1. densified SiO2 glass, one HF molecule: transition-state theory on rev-vdW-DF2 on r2SCAN+rVV10 geometries (remark: not checked against measurements; the glass is a bond-switching model; may hold only below about 10^4 Pa; uncertain by an order of magnitude or more; a real film may be far more permeable; in some cells a lower path may be missing) log10 of the permeability in mol/(m s Pa) (dilute gas, 25 °C, median over 5 cells) -28.9
2. OSG network (SiCOH) of composition Si27C18O45H54 with 1.5 silicon atoms per CH3 group, one HF molecule, at one supercell's bottleneck, with a closest H–O contact of 2.08 Å and its centre 1.94 Å from the nearest atom of the empty host: transition-state theory on r2SCAN+rVV10 (remark: not checked against measurements; the glass is a bond-switching model; may hold only below about 10^3 Pa; one of the path's saddles is unconfirmed, so the barrier may be too low; a lower path may be missing; uncertain by an order of magnitude or more; a real film may be far more permeable) log10 of the permeability in mol/(m s Pa) (that cell's, dilute gas, 25 °C) -11.2